Computed values

Compound & Space group & System & Functional & Remark & Result & experimental value \\
\hline
BiScBa$_2$O$_6$ & P4/mmm & P4/mmm order with 33% unlike pairs & DFT (r2SCAN) & - & density 6.934 g/cm³; mean distance to the nearest neighbour 2.238 Å & - \\
Y6WS12 & R-3 & - & DFT (r2SCAN) & - & density 4.131 g/cm³; mean distance to the nearest neighbour 2.552 Å; lattice constant a 11.70 Å; lattice constant c 11.21 Å; mean distance from the S site to its first shell of neighbours 2.654 Å & - \\
Ta$_3$GeN & Cmcm & - & DFT (PBEsol) & - & density 14.81 g/cm³; mean distance to the nearest neighbour 2.249 Å; lattice constant a 3.315 Å; lattice constant b 10.45 Å; lattice constant c 8.151 Å; mean distance from the Ta site to its 2 nearest neighbours 2.171 Å & - \\
AlOs$_8$ & I4/mmm & - & DFT (PBEsol) & - & density 20.20 g/cm³; mean distance to the nearest neighbour 2.574 Å; lattice constant a 9.554 Å; lattice constant c 2.790 Å; mean distance from the Os site to its first shell of neighbours 2.763 Å & - \\
copper(I) dichromate & C2/m & - & DFT (r2SCAN) & - & density 4.143 g/cm³; mean distance to the nearest neighbour 1.720 Å; lattice constant a 7.190 Å; lattice constant b 8.228 Å; lattice constant c 4.973 Å; β of the conventional cell 110.8 ° & - \\
AgLaS & P4/nmm & - & DFT (r2SCAN) & - & density 5.574 g/cm³; mean distance to the nearest neighbour 2.916 Å; lattice constant a 4.854 Å; lattice constant c 7.050 Å; mean distance from the S site to its 4 nearest neighbours 2.827 Å & - \\
ordered Sc$_3$Mg$_{0.5}$Zn$_{0.5}$O & Fm$\bar{3}$m & -0.8% biaxial strain in the (110) plane & DFT (r2SCAN) & - & density 3.829 g/cm³; mean distance to the nearest neighbour 2.375 Å; shortest distance from Zn to its first shell of neighbours 3.095 Å; longest distance from Zn to its first shell of neighbours 3.132 Å; strain normal to the (110) plane 0.374 % & - \\
Hf4AuIn3 & I4/mmm & - & DFT (r2SCAN) & - & density 12.66 g/cm³; mean distance to the nearest neighbour 3.049 Å; lattice constant a 4.346 Å; lattice constant c 17.44 Å; mean distance from the Au site to its 12 nearest neighbours 3.051 Å & - \\
Pt2In & Fm-3m & at 15 GPa & DFT (r2SCAN) & - & density 15.69 g/cm³; mean distance to the nearest neighbour 2.589 Å; shortest distance from Pt to another atom 2.589 Å & - \\
Ga$_{13}$P$_2$ & R$\bar{3}$m & - & DFT (r2SCAN) & - & density 4.694 g/cm³; mean distance to the nearest neighbour 2.362 Å; lattice constant a 8.089 Å; lattice constant c 18.14 Å; mean distance from the Ga site to its first shell of neighbours 2.578 Å & - \\
ScCdMgN & Pm & Pm order with 33% unlike pairs & DFT (r2SCAN) & - & density 4.499 g/cm³; mean distance to the nearest neighbour 2.417 Å & - \\
La2Fe2SiGe3 & Cm & - & DFT (r2SCAN) & - & density 6.982 g/cm³; mean distance to the nearest neighbour 2.502 Å; lattice constant a 8.869 Å; lattice constant b 8.480 Å; lattice constant c 8.379 Å; β of the conventional cell 106.4 ° & - \\
ordered HgS$_{0.25}$Te$_{0.75}$ & P$\bar{4}$3m & -1.5% biaxial strain in the (001) plane & DFT (r2SCAN) & - & density 7.705 g/cm³; mean distance to the nearest neighbour 2.698 Å; shortest distance from S to its first shell of neighbours 2.620 Å; longest distance from S to its first shell of neighbours 2.620 Å; strain normal to the (001) plane 2.127 % & - \\
Nb$_3$S$_5$Se & P3m1 & - & r2SCAN+D3(BJ) & - & density 4.827 g/cm³; mean distance to the nearest neighbour 2.483 Å; lattice constant a 3.352 Å; lattice constant c 18.31 Å; mean distance from the Nb site to its 6 nearest neighbours 2.492 Å & - \\
SnCu$_2$P$_2$ & I$\bar{4}$2d & - & DFT (r2SCAN) & - & density 5.604 g/cm³; mean distance to the nearest neighbour 2.334 Å; lattice constant a 6.778 Å; lattice constant c 7.940 Å; mean distance from the Sn site to its 4 nearest neighbours 2.524 Å & - \\
Sc3NbCo4 & P4/mmm & - & DFT (r2SCAN) & - & density 6.264 g/cm³; mean distance to the nearest neighbour 2.671 Å; lattice constant a 3.122 Å; lattice constant c 12.60 Å; mean distance from the Nb site to its 8 nearest neighbours 2.628 Å & - \\
ordered Mg$_{0.4}$Hg$_{0.4}$Zn$_{0.2}$S & R3m & - & hybrid DFT (HSE06) & - & density 4.789 g/cm³; mean distance to the nearest neighbour 2.454 Å; lattice constant a 4.045 Å; lattice constant c 49.58 Å; mean distance from the S site to its 4 nearest neighbours 2.480 Å & - \\
ScAlNa$_2$Te$_4$ & P2/m & - & DFT (PBEsol) & - & density 4.744 g/cm³; mean distance to the nearest neighbour 2.928 Å; lattice constant a 7.228 Å; lattice constant b 4.071 Å; lattice constant c 7.829 Å; β of the conventional cell 107.3 ° & - \\
SnO2 & Fd-3m & -1.2% uniaxial strain along [110] & hybrid DFT (HSE06) & - & density 5.657 g/cm³; mean distance to the nearest neighbour 2.085 Å; shortest distance from O to its first shell of neighbours 2.082 Å; longest distance from O to its first shell of neighbours 2.094 Å; mean transverse strain 0.280 % & unstrained SnO2 (P42/mnm): density = 6.99 g/cm³ \\
Cu$_4$PtNb & F$\bar{4}$3m & +2.4% biaxial strain in the (001) plane & DFT (r2SCAN) & - & density 11.35 g/cm³; mean distance to the nearest neighbour 2.516 Å; shortest distance from Pt to its first shell of neighbours 2.765 Å; longest distance from Pt to its first shell of neighbours 2.954 Å; strain normal to the (001) plane -2.041 % & - \\
Sn$_2$Os & I4/mcm & +3% uniaxial strain along [100] & DFT (r2SCAN) & doubtful & density 11.81 g/cm³ & - \\
Au2InGaSe2Te2 & C2 & - & DFT (PBEsol) & - & density 7.263 g/cm³; mean distance to the nearest neighbour 2.573 Å; lattice constant a 8.654 Å; lattice constant b 12.06 Å; lattice constant c 6.126 Å; β of the conventional cell 134.8 ° & - \\
Al$_2$BeP$_2$ & P6$_3$/mmc & - & DFT (r2SCAN) & - & density 2.434 g/cm³; mean distance to the nearest neighbour 2.400 Å; lattice constant a 3.580 Å; lattice constant c 15.36 Å; mean distance from the Be site to its 6 nearest neighbours 2.476 Å & - \\
Hf$_2$AgCuK$_2$Te$_6$ & Amm2 & - & DFT (r2SCAN) & - & density 6.310 g/cm³; mean distance to the nearest neighbour 2.853 Å; lattice constant a 11.03 Å; lattice constant b 4.173 Å; lattice constant c 15.69 Å; mean distance from the Te site to its first shell of neighbours 2.830 Å & - \\
PCl$_2$ & P$\bar{1}$ & - & r2SCAN+D3(BJ) & - & density 2.085 g/cm³; mean distance to the nearest neighbour 2.056 Å; lattice constant a 4.373 Å; lattice constant b 6.285 Å; lattice constant c 6.465 Å; mean distance from the Cl site to its first shell of neighbours 2.057 Å & - \\
SnSe2 & R-3m & - & r2SCAN+D3(BJ) & - & density 5.731 g/cm³; mean distance to the nearest neighbour 2.711 Å; lattice constant a 3.824 Å; lattice constant c 18.99 Å; mean distance from the Sn site to its 6 nearest neighbours 2.711 Å & SnSe2 (trigonal, P-3m1): density = 6.01 g/cm³ \\
Au3SO4F & P-43m & - & DFT (r2SCAN) & - & density 9.109 g/cm³; mean distance to the nearest neighbour 1.941 Å; lattice constant a 5.049 Å; mean distance from the Au site to its 6 nearest neighbours 2.514 Å & - \\
BiCa$_2$I & P4/mmm & P2/m order with 67% unlike pairs & DFT (r2SCAN) & - & density 5.019 g/cm³; mean distance to the nearest neighbour 3.180 Å & - \\
Ag3PO4 & P-43n & +2.25% biaxial strain in the (001) plane & hybrid DFT (HSE06) & - & density 6.131 g/cm³; mean distance to the nearest neighbour 1.860 Å; shortest distance from O to its first shell of neighbours 1.548 Å; longest distance from O to its first shell of neighbours 1.548 Å; strain normal to the (001) plane -2.494 % & unstrained Ag3PO4 (cubic, P-43n): density = 6.37 g/cm³ (298 K) \\
ZnSrS$_2$O$_8$ & P$\bar{3}$ & - & DFT (PBEsol) & - & density 3.840 g/cm³; mean distance to the nearest neighbour 1.638 Å; lattice constant a 4.906 Å; lattice constant c 7.159 Å; mean distance from the Sr site to its 12 nearest neighbours 2.793 Å & - \\
Ni$_3$CoGeSi$_3$ & Pm & - & DFT (r2SCAN) & - & density 6.710 g/cm³; mean distance to the nearest neighbour 2.273 Å; lattice constant a 5.198 Å; lattice constant b 3.258 Å; lattice constant c 5.727 Å; β of the conventional cell 90.20 ° & - \\
ordered Cd$_{0.8}$Mg$_{0.2}$S$_{0.6}$Te$_{0.4}$ & Cm & - & DFT (r2SCAN) & - & density 4.791 g/cm³; mean distance to the nearest neighbour 2.574 Å; lattice constant a 14.36 Å; lattice constant b 4.340 Å; lattice constant c 10.60 Å; β of the conventional cell 120.0 ° & - \\